Relaxed structures from a DFT study of the reaction O-SiH2(NHtBu)* + OH → O-SiH(NHtBu)(OH)* + H (ligand's substitution by a radical; following O-H* + SiH2(NHtBu)2 → O-SiH2(NHtBu)* + tBuNH2; the grafted Si is bonded to one O of the surface) on α-cristobalite SiO2(101) with 4.9 single silanols per nm²

They can include metastable forms and reference structures, such as a clean host or a free molecule. Learned potentials proposed many of the starting structures, and made any amorphous part.

A slab (C4H27NO65Si33), relaxed in r2SCAN+rVV10 with the first 40 atoms held:
130
Lattice="12.8567 0 0 -2.0524 12.6918 0 0 0 25" pbc="T T F"
H 7.08 2.814 6
H 3.353 5.987 6
H -0.375 9.16 6
H 8.755 12.333 6
H 1.73 0.184 6.474
H 10.859 3.357 6.474
H 7.132 6.53 6.474
H 3.405 9.703 6.474
O 5.86 1.102 7.332
O 2.133 4.275 7.332
O 11.262 7.448 7.332
O 7.535 10.621 7.332
Si 6.589 2.542 7.355
Si 2.862 5.715 7.355
Si -0.866 8.888 7.355
Si 8.264 12.061 7.355
Si 2.254 0.295 7.843
O 9.267 0.518 7.774
Si 11.383 3.467 7.843
O 5.539 3.691 7.774
Si 7.656 6.64 7.843
O 1.812 6.864 7.774
Si 3.929 9.813 7.843
O 10.941 10.037 7.774
O 0 2.816 7.898
O 9.129 5.989 7.898
O 5.402 9.162 7.898
O 1.675 12.335 7.898
Si 5.232 0.017 8.345
O 2.383 1.84 8.29
Si 1.505 3.19 8.345
O 11.512 5.013 8.29
Si 10.634 6.363 8.345
O 7.785 8.186 8.29
Si 6.907 9.536 8.345
O 4.058 11.358 8.29
O 7.806 2.577 8.414
O 4.078 5.75 8.414
O 0.351 8.923 8.414
O 9.481 12.096 8.414
Si 9.109 1.722 8.848
Si 5.379 4.892 8.849
Si 1.65 8.062 8.849
Si 10.774 11.237 8.85
O 10.409 2.679 8.862
O 6.679 5.851 8.862
O 2.95 9.022 8.865
O -0.773 12.186 8.867
O 5.226 0.624 9.842
O 1.551 3.828 9.826
O 10.686 7.022 9.814
O 6.899 10.179 9.829
O 5.21 4.307 10.345
O 1.468 7.445 10.331
O 10.517 10.67 10.338
O 8.946 1.154 10.35
O 0.189 2.107 11.246
O 9.235 5.342 11.191
Si 4.619 0.424 11.323
Si 0.916 3.553 11.279
Si 10.022 6.755 11.251
O 5.468 8.561 11.308
Si 6.283 9.962 11.304
O 1.768 11.711 11.397
O -0.144 4.726 11.621
O 8.996 7.947 11.599
O 3.626 1.649 11.673
O 5.304 11.18 11.707
Si 11.076 10.816 11.849
Si 9.477 1.387 11.863
Si 5.726 4.54 11.862
Si 1.96 7.644 11.86
O -0.314 10.157 11.922
O 10.94 0.75 12.089
O 7.194 3.914 12.098
O 3.434 7.031 12.103
O 9.608 2.955 12.226
O 5.857 6.114 12.2
O 2.081 9.211 12.217
Si 8.737 4.307 12.338
O -1.618 12.366 12.279
O 5.825 0.481 12.397
Si 12.491 1.074 12.372
O 2.069 3.61 12.412
O 11.181 6.746 12.379
Si 4.966 7.449 12.374
O 7.481 9.952 12.388
Si 1.186 10.551 12.368
Si -0.363 5.873 12.744
O 8.431 0.653 12.843
Si 3.413 2.796 12.803
O 4.683 3.797 12.845
O 0.916 6.86 12.819
Si 8.776 9.061 12.754
O 10.068 10.032 12.845
Si 5.107 12.356 12.804
O -0.163 1.755 13.84
O 8.947 5.008 13.798
O 5.115 8.035 13.89
O 1.236 11.01 13.919
H 0.721 1.68 14.223
H 9.845 4.958 14.153
O -0.713 5.18 14.177
H 6.021 8.183 14.196
O 8.417 8.327 14.162
O 3.109 2.167 14.264
H -0.337 4.309 14.344
H 8.717 7.417 14.269
O 4.916 11.75 14.282
H 1.93 10.507 14.466
H 3.817 1.716 14.75
H 3.838 9.478 14.872
H 1.942 12.387 14.873
H 2.547 7.511 15.329
O 4.713 0.071 15.419
H 1.066 8.482 15.371
N 3.248 10.077 15.449
Si 3.893 11.685 15.549
C 1.903 8.118 15.971
C 2.69 9.28 16.576
H 1.504 7.473 16.757
H 4.502 8.125 16.838
H 0.957 10.57 16.788
H 4.624 12.03 16.779
C 3.829 8.739 17.441
C 1.766 10.169 17.401
H 2.308 11.007 17.846
H 4.406 9.556 17.88
H 1.325 9.591 18.214
H 3.44 8.121 18.253

A slab (C4H27NO65Si33), relaxed in r2SCAN+rVV10 with the first 40 atoms held:
130
Lattice="12.8567 0 0 -2.0524 12.6918 0 0 0 25" pbc="T T F"
H 7.08 2.814 6
H 3.353 5.987 6
H -0.375 9.16 6
H 8.755 12.333 6
H 1.73 0.184 6.474
H 10.859 3.357 6.474
H 7.132 6.53 6.474
H 3.405 9.703 6.474
O 5.86 1.102 7.332
O 2.133 4.275 7.332
O 11.262 7.448 7.332
O 7.535 10.621 7.332
Si 6.589 2.542 7.355
Si 2.862 5.715 7.355
Si -0.866 8.888 7.355
Si 8.264 12.061 7.355
Si 2.254 0.295 7.843
O 9.267 0.518 7.774
Si 11.383 3.467 7.843
O 5.539 3.691 7.774
Si 7.656 6.64 7.843
O 1.812 6.864 7.774
Si 3.929 9.813 7.843
O 10.941 10.037 7.774
O 0 2.816 7.898
O 9.129 5.989 7.898
O 5.402 9.162 7.898
O 1.675 12.335 7.898
Si 5.232 0.017 8.345
O 2.383 1.84 8.29
Si 1.505 3.19 8.345
O 11.512 5.013 8.29
Si 10.634 6.363 8.345
O 7.785 8.186 8.29
Si 6.907 9.536 8.345
O 4.058 11.358 8.29
O 7.806 2.577 8.414
O 4.078 5.75 8.414
O 0.351 8.923 8.414
O 9.481 12.096 8.414
Si 9.108 1.722 8.847
Si 1.644 8.066 8.848
O 10.408 2.679 8.862
Si 5.376 4.889 8.855
O 6.677 5.85 8.865
O 2.957 9.01 8.868
Si 10.781 11.238 8.85
O -0.773 12.192 8.864
O 5.288 0.642 9.829
O 1.558 3.84 9.818
O 10.654 7.017 9.822
O 6.889 10.128 9.851
O 8.951 1.144 10.346
O 5.197 4.285 10.343
O 1.371 7.512 10.338
O 10.582 10.669 10.348
O 0.165 2.111 11.197
O 9.219 5.349 11.228
O 1.889 11.591 11.247
Si 4.66 0.348 11.283
Si 0.919 3.542 11.261
Si 10.026 6.75 11.279
Si 6.328 9.926 11.351
O 5.57 8.506 11.478
O 3.591 1.513 11.618
O -0.13 4.712 11.624
O 9.022 7.946 11.688
O 5.318 11.132 11.724
Si 1.948 7.631 11.842
Si 9.478 1.38 11.859
Si 5.695 4.458 11.876
O 3.418 6.97 11.859
Si -1.705 10.851 11.854
O -0.234 10.215 11.991
O 10.941 0.742 12.094
O 7.184 3.866 12.085
O 9.609 2.948 12.22
Si 12.491 1.094 12.347
Si 8.715 4.287 12.349
O 5.79 6.017 12.276
O 2.104 9.168 12.333
O -1.582 12.41 12.262
O 5.824 0.425 12.405
O 2.086 3.549 12.381
O 11.211 6.732 12.38
Si 4.893 7.353 12.397
O 7.563 10.016 12.393
Si 1.295 10.576 12.372
Si 3.386 2.656 12.748
O 8.429 0.641 12.832
O 4.673 3.632 12.824
Si -0.343 5.851 12.754
O 0.95 6.82 12.83
Si 8.848 9.118 12.79
Si 5.121 12.323 12.806
O 10.147 10.073 12.852
O -0.15 1.802 13.803
O 8.899 4.96 13.824
O 1.443 11.289 13.818
O 4.71 7.799 13.934
H 0.754 1.761 14.147
O 3.03 1.935 14.167
H 9.798 4.94 14.177
O -0.69 5.147 14.182
H 3.345 1.028 14.272
H -0.384 4.24 14.3
O 8.542 8.511 14.269
O 4.968 11.74 14.293
H 8.64 7.563 14.397
H 5.375 8.29 14.454
H 2.102 10.874 14.451
H 3.338 9.217 14.706
H 6.865 9.745 15.281
H 1.784 7.704 15.396
H 0.705 9.109 15.363
N 3.246 9.954 15.408
O 5.94 9.573 15.491
Si 4.777 10.742 15.549
C 1.372 8.52 15.996
C 2.489 9.388 16.57
H 1.232 11.142 16.749
H 0.78 8.081 16.801
H 4.874 11.523 16.791
H 3.863 7.736 16.861
C 3.402 8.531 17.449
C 1.895 10.54 17.374
H 2.674 11.189 17.779
H 4.2 9.132 17.895
H 1.314 10.151 18.212
H 2.835 8.074 18.262

A slab (C4H27NO65Si33), relaxed in r2SCAN+rVV10 with the first 40 atoms held:
130
Lattice="12.8567 0 0 -2.0524 12.6918 0 0 0 25" pbc="T T F"
H 7.08 2.814 6
H 3.353 5.987 6
H -0.375 9.16 6
H 8.755 12.333 6
H 1.73 0.184 6.474
H 10.859 3.357 6.474
H 7.132 6.53 6.474
H 3.405 9.703 6.474
O 5.86 1.102 7.332
O 2.133 4.275 7.332
O 11.262 7.448 7.332
O 7.535 10.621 7.332
Si 6.589 2.542 7.355
Si 2.862 5.715 7.355
Si -0.866 8.888 7.355
Si 8.264 12.061 7.355
Si 2.254 0.295 7.843
O 9.267 0.518 7.774
Si 11.383 3.467 7.843
O 5.539 3.691 7.774
Si 7.656 6.64 7.843
O 1.812 6.864 7.774
Si 3.929 9.813 7.843
O 10.941 10.037 7.774
O 0 2.816 7.898
O 9.129 5.989 7.898
O 5.402 9.162 7.898
O 1.675 12.335 7.898
Si 5.232 0.017 8.345
O 2.383 1.84 8.29
Si 1.505 3.19 8.345
O 11.512 5.013 8.29
Si 10.634 6.363 8.345
O 7.785 8.186 8.29
Si 6.907 9.536 8.345
O 4.058 11.358 8.29
O 7.806 2.577 8.414
O 4.078 5.75 8.414
O 0.351 8.923 8.414
O 9.481 12.096 8.414
Si 9.109 1.723 8.847
Si 1.643 8.065 8.849
Si 10.778 11.239 8.847
O 10.409 2.679 8.862
Si 5.377 4.892 8.858
O 6.679 5.848 8.864
O 2.956 9.011 8.868
O -0.773 12.19 8.865
O 5.291 0.626 9.84
O 1.553 3.839 9.818
O 10.677 7.013 9.817
O 6.905 10.112 9.857
O 8.948 1.155 10.349
O 1.37 7.509 10.34
O 10.546 10.673 10.339
O 5.191 4.326 10.363
O 0.155 2.111 11.2
O 9.207 5.348 11.203
O 1.854 11.593 11.245
Si 4.657 0.334 11.292
Si 0.909 3.543 11.26
Si 10.017 6.749 11.257
Si 6.322 9.904 11.348
O 5.531 8.498 11.452
O 3.606 1.516 11.628
O -0.14 4.713 11.622
O 9.011 7.957 11.613
O 5.331 11.132 11.695
Si -1.744 10.848 11.844
Si 9.461 1.392 11.866
Si 5.674 4.491 11.903
O 3.388 6.978 11.908
Si 1.917 7.633 11.854
O -0.277 10.197 11.944
O 10.924 0.759 12.108
O 7.164 3.904 12.105
O 9.58 2.959 12.237
Si 8.703 4.31 12.346
O 2.062 9.173 12.341
Si 1.239 10.572 12.35
O -1.606 12.404 12.259
O 5.804 0.366 12.436
Si 12.48 1.096 12.352
O 2.077 3.548 12.378
O 5.752 6.041 12.352
O 11.18 6.726 12.379
Si 4.861 7.388 12.428
O 7.525 9.951 12.43
O 8.406 0.648 12.829
Si 3.379 2.66 12.752
O 4.659 3.644 12.839
Si -0.373 5.847 12.754
O 0.913 6.826 12.837
Si 8.844 9.075 12.773
O 10.109 10.074 12.842
Si 5.13 12.293 12.805
O -0.152 1.801 13.807
O 8.898 5.017 13.806
O 1.331 11.292 13.8
O 4.678 7.918 13.942
H 0.754 1.763 14.147
O 3.014 1.941 14.17
H 9.8 5.002 14.155
O -0.735 5.134 14.173
H 8.602 7.402 14.228
O 8.65 8.365 14.217
H 3.314 1.03 14.276
H -0.416 4.233 14.299
O 5.054 11.658 14.278
H 1.914 10.836 14.443
H 5.332 8.407 14.509
H 3.337 9.144 14.695
O 3.203 9.952 15.223
H 6.768 9.853 15.41
Si 4.609 10.745 15.537
N 5.864 9.581 15.784
H 6.41 6.954 16.111
H 7.877 7.882 16.48
H 4.304 11.625 16.677
C 6.885 7.612 16.843
H 4.15 7.804 16.909
C 6.04 8.861 17.083
C 4.67 8.45 17.618
H 7.718 10.089 17.694
H 7 7.056 17.776
H 4.035 9.314 17.827
C 6.747 9.775 18.085
H 6.154 10.668 18.286
H 4.799 7.902 18.552
H 6.916 9.257 19.031

A slab (C4H27NO65Si33), relaxed in r2SCAN+rVV10 with the first 40 atoms held:
130
Lattice="12.8567 0 0 -2.0524 12.6918 0 0 0 25" pbc="T T F"
H 7.08 2.814 6
H 3.353 5.987 6
H -0.375 9.16 6
H 8.755 12.333 6
H 1.73 0.184 6.474
H 10.859 3.357 6.474
H 7.132 6.53 6.474
H 3.405 9.703 6.474
O 5.86 1.102 7.332
O 2.133 4.275 7.332
O 11.262 7.448 7.332
O 7.535 10.621 7.332
Si 6.589 2.542 7.355
Si 2.862 5.715 7.355
Si -0.866 8.888 7.355
Si 8.264 12.061 7.355
Si 2.254 0.294 7.843
O 9.266 0.518 7.774
Si 11.383 3.467 7.843
O 5.539 3.691 7.774
Si 7.656 6.64 7.843
O 1.812 6.864 7.774
Si 3.929 9.813 7.843
O 10.942 10.037 7.774
O 0 2.816 7.898
O 9.129 5.989 7.898
O 5.402 9.162 7.898
O 1.675 12.335 7.898
Si 5.232 0.017 8.345
O 2.383 1.84 8.29
Si 1.505 3.19 8.345
O 11.512 5.013 8.29
Si 10.634 6.363 8.345
O 7.785 8.186 8.29
Si 6.907 9.536 8.345
O 4.058 11.358 8.29
O 7.806 2.577 8.414
O 4.078 5.75 8.414
O 0.351 8.923 8.414
O 9.48 12.096 8.414
Si 9.109 1.722 8.848
O 10.408 2.679 8.863
Si 5.377 4.891 8.853
O 6.678 5.848 8.864
Si 1.649 8.065 8.853
O 2.954 9.018 8.865
Si 10.776 11.237 8.852
O -0.774 12.189 8.865
O 5.266 0.633 9.836
O 1.537 3.833 9.823
O 10.668 7.012 9.82
O 6.901 10.163 9.834
O 8.942 1.152 10.347
O 5.188 4.306 10.348
O 10.54 10.669 10.345
O 1.449 7.495 10.351
O 0.125 2.131 11.23
O 9.178 5.357 11.202
Si 4.603 0.384 11.283
Si 0.881 3.564 11.266
Si 9.987 6.759 11.253
O 5.467 8.534 11.316
Si 6.265 9.946 11.3
O 1.755 11.667 11.261
O 3.588 1.601 11.602
O -0.16 4.75 11.609
O 8.978 7.968 11.595
O 5.276 11.168 11.663
Si 9.433 1.394 11.871
Si 5.669 4.511 11.882
Si 1.919 7.685 11.889
Si 11.064 10.844 11.867
O -0.325 10.202 12.011
O 10.894 0.766 12.133
O 7.146 3.909 12.121
O 3.39 7.061 12.12
O 9.559 2.964 12.229
O 5.778 6.081 12.247
Si 8.687 4.316 12.348
O 2.041 9.239 12.305
O -1.655 12.402 12.272
O 5.755 0.414 12.422
Si 12.449 1.105 12.375
O 2.042 3.593 12.393
O 11.14 6.742 12.388
Si 4.929 7.445 12.392
O 7.45 9.958 12.399
Si 1.194 10.62 12.375
Si 3.359 2.72 12.75
Si -0.395 5.881 12.746
O 8.363 0.657 12.822
O 4.629 3.72 12.838
O 0.872 6.882 12.828
Si 8.757 9.079 12.754
O 10.038 10.062 12.846
Si 5.071 12.318 12.786
O -0.173 1.799 13.833
O 8.905 5.015 13.808
O 1.331 11.301 13.833
O 5.076 8.047 13.901
H 0.734 1.756 14.167
O 3.01 1.991 14.164
H 9.803 4.96 14.161
O -0.734 5.166 14.171
H 5.981 8.201 14.204
O 8.412 8.343 14.166
O 4.945 11.654 14.243
H 3.378 1.111 14.31
H -0.385 4.279 14.31
H 8.71 7.432 14.27
H 1.967 10.837 14.46
H 3.641 9.454 14.819
H 2.035 7.707 15.233
H 0.771 8.945 15.292
N 3.194 10.112 15.457
Si 4.15 11.537 15.658
H 5.342 0.016 15.895
C 1.511 8.407 15.888
C 2.499 9.371 16.543
H 0.984 7.824 16.645
H 4.072 7.895 16.738
H 1.048 10.958 16.828
H 5.929 10.932 16.904
O 5.195 11.549 16.909
C 3.508 8.578 17.377
C 1.756 10.374 17.419
H 4.206 9.25 17.879
H 2.45 11.061 17.912
H 2.997 7.986 18.139
H 1.202 9.849 18.198
